Calculated properties

Ca3Ni2Sn3 (space group Cmcm), recoil-free γ-ray resonance absorption by tin-119 by DFT (r2SCAN) → average isomer shift relative to CaSnO3 or SnO2 1.90 mm/s